α-quartz silica, (Hf_Si + V_O) complex, q = 0 / DFT (r2SCAN) (remark: the vacancy's electrons may be shared out unevenly) / net atomic charge from Bader analysis for one O atom 3.9 Å from the center of the defect -1.62 e / net atomic charge from Bader analysis for one Si atom 4.5 Å from the center of the defect 3.23 e
Si₃Ge (P-4m2) at a substitutional Al doping level of 1.5×10²¹/cm³ (12.5% of Ge positions), non-SOC calculation, ordered alloy host at its undoped r2SCAN lattice constants, periodic neutral impurity array / DFT (r2SCAN) (remark: not checked against measurements) / conduction band edge shift ΔE_c on doping (lowest split level) 0.128 eV / Bloch spectral weight of the lowest-lying level of the split CB edge 90 % / E(2nd-lowest split CBM level, doped) − E_CBM(undoped) 0.436 eV / spectral weight of the second-lowest level formed by splitting of the conduction band edge E_c 7 %
amorphous Al₂O₃ with 7.2 OH/nm², band of the O-H stretch of OH bonded to Al (3 modes per cell), 1.1 nm² surface cell / DFT-PBEsol (remark: one small patch, and a learned potential made the glass) / average length of the bonds undergoing the stretching vibration 0.968 Å
(001)-oriented ferroelectric BaTiO₃ film (P4mm) sandwiched between short-circuited cobalt-terminated CoAl(001) electrodes, 17 cation layers, BaO-terminated, CsCl-type CoAl strained to match the film, abrupt interfaces, single domain, layers numbered from the interface the polarization points away from / r²SCAN+rVV10 (remark: not checked against measurements) / electronic density of states D(E_F) in cation layer 13 0.00037 per eV per cation / electronic density of states D(E_F) in cation layer 14 0.049 per eV per cation / electronic density of states D(E_F) in cation layer 15 0.0023 per eV per cation / electronic density of states D(E_F) in cation layer 16 0.25 per eV per cation / electronic density of states D(E_F) in cation layer 17 0.047 per eV per cation
wurtzite Al0.83Sc0.17N with compensating vacancies on 4.17% of the cation sites and compensating vacancies on 4.17% of the N sites, stress-free, one quasi-random Al38Sc8N46 cell, single domain / DFT-PBEsol / piezoelectric tensor element e33 2.29 C/m² / piezoelectric tensor element e31 -0.77 C/m² / piezoelectric tensor element e15 -0.27 C/m² / effective piezoelectric stress coefficient e31,f of a clamped film -2.07 C/m²
decomposition of surface-bound CHCHC(CHC)CHC to surface-bound CCHC(CHC)CHC and hydrogen adatom on Co(0001) / optB88-vdW//rev-vdW-DF2 (remark: the same calculation in rev-vdW-DF2 missed its lab check) / energy barrier for the surface reaction from the adsorbed initial state 0.57 eV
W(CO)₆ + chlorinated monoclinic HfO₂(1̄11) system with 2.3 terminal and 6.9 bridging Cl per nm², coverage 0.76 × 10¹⁴ cm⁻², molecular state / r²SCAN+rVV10 (remark: not checked against measurements) / E_ads (negative for stable adsorption) -0.49 eV
one In atom on free-standing graphene with a divacancy whose 4 rim atoms are replaced by O / rev-vdW-DF2 on r²SCAN+rVV10 geometries (remark: not checked against measurements) / permeation barrier across the sheet, referenced to the landing site 2.98 eV
diamond cubic Si in Fd-3m, interstitial Au, with the pure elements as reservoirs / rev-vdW-DF2 with HSE06 band edges (remark: a lower state may be missing; not checked against measurements) / defect formation energy E^f for a mid-gap Fermi level 2.70 eV / favored charge state for the Fermi level at the gap center 1 e
clean (110) surface of molybdenum, N atom (in H3N2; bonded to 2 H and N, and to Mo of the surface) of the adsorbed product of the step N2H4 → NHNH2* + H* (N2H4 dissociates at a bond to H), adsorption density 0.89 nm⁻² / RPBE ΔSCF on r²SCAN+rVV10 geometries (remark: the product may have lower forms) / nitrogen 1s electron binding energy below the Fermi level after calibration against a single experimental peak 400.48 eV
breakdown of CH₃CCHC already adsorbed on Ni/Si-terminated NiSi(111) into CH₃C* and CHC* / optB88-vdW//rev-vdW-DF2 (remark: the same calculation in rev-vdW-DF2 missed its lab check) / energy barrier for the surface reaction from the adsorbed initial state 1.99 eV
gas-phase reaction Hf(OMe)3(OtBu) → Hf(OH)(OMe)3 + Me2C=CH2 / transition-state theory on CCSD(T)//PBE0-D3(BJ) (remark: not checked against measurements) / log10 of the high-pressure-limit rate constant in s⁻¹ at 200 °C -15.9 / log10 of the high-pressure-limit rate constant in s⁻¹ at 300 °C -10.7 / log10 of the high-pressure-limit rate constant in s⁻¹ at 400 °C -7.1
aqueous [NiF2(H2O)4]⁺, octahedral, doublet / ωB97M-V/SMD//B3LYP-D4 with no outer waters / orbital energy of the HOMO -11.720 eV / LUMO energy (may be a diffuse state) -2.861 eV / continuum solvation energy -343.0 kJ mol⁻¹ / dipole moment (origin at the center of mass) 4.23 D
gas-phase reaction MoF4 → MoF3 + F / ωB97M(2)//PBE0-D3(BJ) / bond dissociation enthalpy (BDE) at 298 K 437.8 kJ mol⁻¹
a-In-Zn-O (cation ratio In:Zn = 2:1), metal atom (of those within 4 Å) whose 1s level changes most at interstitial H (charge +1) / HSE06 ΔSCF on r²SCAN geometries (remark: not checked against measurements; a learned potential made the glass; without the cell's charged background, about 0.2 eV higher per unit of positive charge; some sites include a lasting rearrangement of the glass) / mean shift in In 3d core-electron binding energy (ΔCEBE) across 4 sites where the atom is indium, measured from that element's average in the defect-free film 0.00 eV / lowest shift in In 3d core-electron binding energy (ΔCEBE) among 4 indium sites, measured from the indium mean in the defect-free film -0.24 eV / maximum ΔE_B(In 3d) over 4 In-occupied sites, referenced to the mean for In in the defect-free film 0.22 eV / mean shift in Zn 2p core-electron binding energy (ΔCEBE) across 4 sites where the atom is zinc, measured from that element's average in the defect-free film 0.22 eV / lowest shift in Zn 2p core-electron binding energy (ΔCEBE) among 4 zinc sites, measured from the zinc mean in the defect-free film -0.05 eV / maximum ΔE_B(Zn 2p) over 4 Zn-occupied sites, referenced to the mean for Zn in the defect-free film 0.47 eV
Al3Ni in Pnma, interstitial O / RPBE + defect scattering theory (remark: not checked against measurements) / Tr(Δρ_0)/(3c) (c → 0) 25.6 μΩ cm per at.%
self-trapped holes (a peroxide at charge +2) in amorphous InGaZnO4, on atoms within a few Å of an O site at the top of the valence band, originally bonded to Ga at 1.79 Å, Zn at 1.90 Å, Zn at 2.05 Å / HSE06 (relaxed in HSE06) (remark: a learned potential made the glass; not checked against measurements, and a related check on crystals missed; one site in one model) / E_c − ε(0/2+) 1.63 eV / E_c − ε(+/2+) 1.50 eV / donor ionization energy (0/+) 1.76 eV / ε(0/2+) − E_v 0.77 eV / ε(+/2+) − E_v 0.89 eV / ε(0/+) − E_v 0.64 eV
iridium in Fm3̄m, freestanding 3-nm-thick (110)-oriented thin film, 22 ML, T = 300 K, I ∥ [11̄0] / RPBE on rescaled r²SCAN geometries (remark: not checked against measurements) / ballistic conductance per unit width at E − E_F = -0.2 eV 56.9 G₀/nm / ballistic conductance per unit width at E − E_F = -0.1 eV 57.7 G₀/nm / ballistic conductance per unit width at E − E_F = +0.1 eV 61.1 G₀/nm / ballistic conductance per unit width at E − E_F = +0.2 eV 62.4 G₀/nm
gas-phase oxidative addition IrCp + H2 → IrH2Cp / r²SCAN-D4//ωB97X-D3(BJ) (remark: the same calculation in ωB97M-V missed its lab check on activation energies; a lower saddle may exist; strong spin-orbit coupling is left out) / Δ‡H at 298 K (triplet PES, referenced to separated reactants) -0.8 kJ mol⁻¹
indium antimonide in F4̄3m, (112) APB, with a lateral rigid-body shift off the ideal structure, averaged over both inequivalent boundaries / HSE06 on r²SCAN geometries (remark: not checked against measurements; the cell has little or no gap; the two boundaries charge each other, so it depends on their spacing) / planar fault energy 340 mJ/m²
hydrogen-transfer step HCOOH* + Me-amd* → HCOO* + HMe-amd* over Ru(0001), HMe-amd: N,N'-dimethylacetamidine, Me-amd: N,N'-dimethylacetamidinate / RPBE//rev-vdW-DF2 / barrier height from the separately adsorbed reactants 0.61 eV
TiO₂ rutile with mixed substitutional and interstitial Ga doping (3 Ti-site Ga and 1 Ga_i per 16 f.u.), lowest in energy of the arrangements tried, relaxed to σ_ij = 0, P1 space group, indexed on the ideal rutile cell with a ≤ b / DFT (LDA) (remark: not checked against measurements; the rutile cell can't hold a distortion that may lower it; undoped rutile TiO2 comes out much too soft; includes local shifts around the defects) / mean Ti polar displacement along the a axis 0.012 Å / mean polar displacement Δ_Ti along b 0.007 Å / average polar displacement of Ti along c 0.014 Å / ionic contribution to the polarization based on formal charges 2.9 μC/cm²
Hg₇Rb₂ in P3̄m1, r2SCAN-optimized geometry / r²SCAN with spin–orbit coupling + Boltzmann transport with a constant relaxation time (remark: the same calculation in r2SCAN missed its lab check on Hall coefficients for a constant mean free path) / ordinary R_H (B ∥ a, B → 0, 295 K) -2.82 ×10⁻¹⁰ m³/C / ordinary weak-field Hall coefficient at 295 K with the field along the c axis (negative for electron-like carriers) 5.94 ×10⁻¹⁰ m³/C / low-field ordinary Hall constant at 295 K, averaged over field directions (positive if hole-like) 0.103 ×10⁻¹⁰ m³/C
CuAu-I ordered In₀.₅Ga₀.₅As, point defect As_Ga, chemically ordered alloy, most stable configuration at every charge state / hybrid DFT (HSE06) (remark: not checked against measurements) / Fermi level above E_V at which the stable charge state changes between +2 and +1, for a hydrostatic volume change of -1.5% 0.277 eV / Fermi level above E_V at which the stable charge state changes between +2 and +1, for a hydrostatic volume change of +1.5% 0.266 eV / thermodynamic transition level ε(+2/+1) relative to the valence band maximum under -2% biaxial strain in the (001) plane 0.228 eV / thermodynamic transition level ε(+2/+1) relative to the valence band maximum under +2% biaxial strain in the (001) plane 0.270 eV / ε(+2/+1) − E_VBM at -1% strain, tetragonal cell under uniaxial stress along [100] 0.217 eV / ε(+2/+1) − E_VBM at +1% strain, tetragonal cell under uniaxial stress along [100] 0.237 eV
adsorption system of NH on hydroxylated TiO₂(001) (anatase), 4.7 terminal OH nm^-2, coverage 0.78 per nm², reacted: NH2 (with H from the surface, on O) / r²SCAN+rVV10 (remark: not checked against measurements; the real surface's reconstruction is left out; other products may be lower) / reaction energy for chemisorption from the gas, with reaction at the surface (negative = exothermic) -2.13 eV
Cu₄InY in F4̄3m, r2SCAN-optimized geometry / HSE06 + Boltzmann transport with a constant mean free path (remark: not checked against measurements; its Fermi surface is small, so slight doping could change this greatly) / transverse ordinary magnetoresistance Δρ/ρ_0 (three-axis mean, B × mean free path = 100 T·nm) 8.2 % / transverse ordinary magnetoresistance Δρ/ρ_0 (three-axis mean, B × mean free path = 1000 T·nm) 430 % / orbital LMR at B × MFP = 100 T nm (mean of three axes) 0.30 % / orbital LMR at B × MFP = 1000 T nm (mean of three axes) 2.4 %
clean TiC(100) surface, MoCl5 adsorbed, surface cell area 1.21 nm² / transition-state theory on r²SCAN+rVV10 (remark: not checked against measurements) / Arrhenius activation energy for molecular desorption (250 °C) 4.25 eV / log10 of the attempt frequency for molecular desorption in s⁻¹ at 250 °C 19.4 / lg(k_des/s⁻¹), molecular desorption, T = 150 °C -31.3 / lg(k_des/s⁻¹), molecular desorption, T = 250 °C -21.5 / lg(k_des/s⁻¹), molecular desorption, T = 350 °C -15.0 / lg(k_des/s⁻¹), molecular desorption, T = 450 °C -10.3
the gas-phase reaction SiCl3(CH2CH2CH3) + cyclo[CH2SiH2CH2SiH2] → SiCl2(CH2CH2CH3)(CH2SiH2CH2SiH2Cl), second reactant: a molecular model of a carbosilane ring of two Si; surface modeled: a low-k organosilicate / r²SCAN-D4//ωB97X-D3(BJ) (remark: not checked against measurements) / enthalpy of reaction at 298 K -101.3 kJ mol⁻¹
titanium trialuminide in I4/mmm, point defect La_Al, lowest-energy inequivalent site / RPBE on r²SCAN geometries (remark: not checked against measurements) / solution energy of La relative to bulk La and bulk Al 2.29 eV
amorphous In-Ga oxide (In:Ga = 2:1), In atom (bonded to 5 O; 3.15 Å from the defect) at an O vacancy holding two H (charge +2; as one H on metal and a hydroxyl; the missing O was bonded to 3 In and 1 Ga; nearest metals In at 2.1 Å, Ga at 2.1 Å, In at 2.4 Å, In at 2.6 Å and In at 3.3 Å) / DFT (r2SCAN) (remark: not checked against measurements; a learned potential made the glass; without the cell's charged background, about 0.2 eV higher per unit of positive charge; with the core hole its sign may differ) / initial-state indium 1s core-electron binding energy minus its mean value in the film without defects -0.06 eV / initial-state contribution to the In 1s binding energy shift, referenced to the same atom with no defect present 0.07 eV
CH₃CH(CH₃)NH₂ adsorbed on the Rh(111) surface / rev-vdW-DF2 / change in zero-point vibrational energy (ZPVE) upon adsorption 0.05 eV / q_Bader(ads) 0.18 e / ΔΦ_ads at an area of 1.01 nm² per adsorbate -1.21 eV / highest harmonic wavenumber of the adsorbate 3366 cm⁻¹
single Ru adatom on Cu(100) with Pd in a quarter of its top layer / RPBE (remark: not checked against measurements; the added element's arrangement is assumed) / lowest hopping diffusion barrier 0.807 eV / exchange diffusion barrier with a surface atom 0.595 eV